Calculated properties

compound	symmetry	case	functional	remark	result
BiGaN$_{2}$	R$\bar{3}$m	-	optB86b-vdW	-	density of states within about 0.2 eV of the Fermi energy 0.075 states/eV per atom
CsCl-type cobalt monosilicide	-	-	r2SCAN	-	density of states within about 0.2 eV of the Fermi energy 0.367 states/eV per atom; ⟨v$_{F}$⟩ 3.757 10⁵ m/s; spin polarisation in the vicinity of the Fermi level -48.02 %; highest spin magnetic moment among all atomic sites 0.965 Bohr magnetons
V$_{3}$PdCu$_{3}$Mg	P4mm	under biaxial strain of -2.4% in the (001) plane	PBE	doubtful: the average over energy may be far from the value at the Fermi level itself, and can even change the other way	density of states within about 0.2 eV of the Fermi energy 0.619 states/eV per atom
In$_{2}$MnFeO$_{6}$	R3	-	revPBE	not the ground state	density of states within about 0.2 eV of the Fermi energy 0.622 states/eV per atom; spin polarisation in the vicinity of the Fermi level -70.53 %; highest spin magnetic moment among all atomic sites 3.636 Bohr magnetons